First-principles data

compound  system  method  remark  log K at 25 °C
reaction [TiO(OH)4]²⁻ + C3H6O3 ⇌ [TiO(C3H4O3)(OH)2]²⁻ + 2 H2O in aqueous solution  ligand, in any protonation state: L-lactate  PBE0-D3(BJ)/SMD//B3LYP-D4 with no outer waters  not checked against measurements, and ωB97M-V/SMD's mean absolute error on binding constants is 9.3 log units  16.0
reaction [Hf(OH)6]²⁻ + C7H6O3 ⇌ [Hf(C7H4O3)(OH)4]²⁻ + 2 H2O in aqueous solution  ligand, in any protonation state: salicylate  PBE0-D3(BJ)/SMD//B3LYP-D4 with no outer waters  not checked against measurements, and ωB97M-V/SMD's mean absolute error on binding constants is 9.3 log units  15.8